Calculated properties

When Cd6PbSnSe6Te2 [Pm] (in the SnPbGe6Se6Te2 lattice) is calculated with r²SCAN, the density of states within about 0.4 eV of the Fermi energy is 0.115 states/eV per atom. We ran r²SCAN+D3(BJ) on TaPt3Se8 [C2/m] (+1.6% uniaxial strain along [001], other dimensions held) and found that its density of states within about 0.4 eV of the Fermi energy is 0.266 states/eV per atom, its E_strained − E_unstrained is 2.437 meV per atom and its uniaxial stress (tension positive) is 2.102 GPa. We ran TM on ZnYSb [P6_3/mmc] and found that its density of states within about 0.4 eV of the Fermi energy is 0.551 states/eV per atom. We ran r²SCAN on CoTaSi [Pnma] and found that its density of states within about 0.4 eV of the Fermi energy is 0.395 states/eV per atom, its Hill shear modulus is 149.5 GPa, its polycrystalline Young's modulus (Hill) is 374.7 GPa, its isotropic Poisson ratio (VRH) is 0.253, its longitudinal wave velocity of the polycrystalline aggregate is 6.308 km/s and its v_t (polycrystal) is 3.628 km/s. When AgSb2Br12 [P-1] (+2.4% equibiaxial strain in (001)) is calculated with rVV10, the density of states within about 0.4 eV of the Fermi energy is 0.602 states/eV per atom, the E_strained − E_unstrained is 2.102 meV per atom and the ⟨σ_∥⟩ (tension positive) is 0.488 GPa. When FeZr2Si3 [P6_3/mmc] is calculated with SOGGA11, the density of states within about 0.4 eV of the Fermi energy is 0.695 states/eV per atom. When BiFeO4 [I4_1/a] (external pressure of 6 GPa) is calculated with DFT-LDA, the density of states within about 0.4 eV of the Fermi energy is 0.308 states/eV per atom, the electron spin polarization in an energy window around E_F is 66.95 % and the maximum site-projected spin moment is 2.630 μB. We ran r²SCAN+SOC on Lu2Br5 [P21/m] (remark: doubtful: the average over energy may be far from the value at the Fermi level itself, and can even change the other way) and found that its density of states within about 0.4 eV of the Fermi energy is 0.362 states/eV per atom. We ran DFT-LDA on NpSi2 [C2/c] and found that its density of states within about 0.4 eV of the Fermi energy is 1.921 states/eV per atom and its maximum site-projected spin moment is 3.250 μB. We ran GGA-PBEsol on Al6N2P3Sb [Pm] and found that its density of states within about 0.4 eV of the Fermi energy is 0.100 states/eV per atom. We ran DFT-LDA on MoNb2TaS8 [Pmm2] (external pressure of 1.5 GPa) and found that its density of states within about 0.4 eV of the Fermi energy is 0.581 states/eV per atom. When Hf3C2Sb [P6_3/mmc] (+1.5% equibiaxial strain in (0001)) is calculated with HSE, the density of states within about 0.4 eV of the Fermi energy is 0.294 states/eV per atom.